Calculated properties

Zr4S5(101) (No. 12) by r2SCAN meta-GGA → vacuum work function 3.36 eV
Nd3WCr2B12(011) (No. 65) by r2SCAN meta-GGA → vacuum work function 3.68 eV
Re2Al(103) (No. 139) by r2SCAN meta-GGA → vacuum work function 5.12 eV
hollandite-type KIr4O8(130) (No. 87) by DFT (PBEsol) → vacuum work function 5.17 eV
WSi12As6(001) (No. 2) by r2SCAN meta-GGA → vacuum work function 5.19 eV
TiTaRe2(0001) (No. 166) by DFT (PBEsol) → vacuum work function 4.07 eV
YGa2(11-22) (No. 191) by r2SCAN meta-GGA → vacuum work function 4.02 eV
Ru4AlSi3(211) (No. 229) by r2SCAN meta-GGA → vacuum work function 4.61 eV
Co4PtGa5(110) (No. 83) by r2SCAN meta-GGA → vacuum work function 4.55 eV
VWTc2(221) (No. 225) by DFT (PBEsol) → vacuum work function 4.35 eV
NaSn4As3(10-14) (No. 166) by r2SCAN meta-GGA → vacuum work function 4.41 eV
BaAu2(20-21) (No. 191) by r2SCAN+rVV10 → vacuum work function 3.24 eV
Ta2Mo2C3(31-1) (No. 12) by r2SCAN meta-GGA → vacuum work function 3.89 eV
niobium(IV) oxide (NbO2) (No. 141), (102) surface plane by r2SCAN meta-GGA → vacuum work function 3.14 eV
Hg2TlBi2(101) (No. 139) by r2SCAN+rVV10 → vacuum work function 4.27 eV
ScRh2In(211) (No. 123) by r2SCAN meta-GGA → vacuum work function 4.17 eV
Nd2BiO2 (I4/mmm), (101) surface by DFT (PBEsol) → vacuum work function 3.82 eV
Ag2CuSbTe4(102) (No. 121) by r2SCAN+rVV10 → vacuum work function 5.26 eV
Mo3Ir(210) (No. 223) by r2SCAN meta-GGA → vacuum work function 4.47 eV
Li2IrSi3 (P63/mmc), (21-30) surface by r2SCAN meta-GGA → vacuum work function 4.13 eV
full-Heusler Co2FeSn(331) by r2SCAN meta-GGA → vacuum work function 4.29 eV
LiCdIn2 (P4/mmm), (212) surface by r2SCAN meta-GGA → vacuum work function 3.89 eV
Hf2IrAl3(01-15) (No. 166) by r2SCAN meta-GGA → vacuum work function 4.07 eV
Ni4SiB(112) (No. 125), spin polarisation off by r2SCAN meta-GGA → vacuum work function 4.94 eV
ZrNb8(10-11) (No. 162) by r2SCAN meta-GGA → vacuum work function 3.95 eV
Cu3Zn (Pm-3m), (110) surface by r2SCAN meta-GGA → vacuum work function 4.50 eV
HoRhGe2(001) (No. 71) by r2SCAN meta-GGA → vacuum work function 2.90 eV
YZn3(101) (No. 62) by r2SCAN meta-GGA → vacuum work function 3.67 eV
La2IrTe (R-3m), (10-14) surface by r2SCAN meta-GGA → vacuum work function 3.27 eV
Co2Ni13 (P-1), (112) surface by r2SCAN meta-GGA → vacuum work function 4.92 eV
Ag2Al7(2-1-11) (No. 162) by r2SCAN meta-GGA → vacuum work function 4.13 eV
Nb2MoSe(001) (No. 129) by r2SCAN meta-GGA → vacuum work function 3.96 eV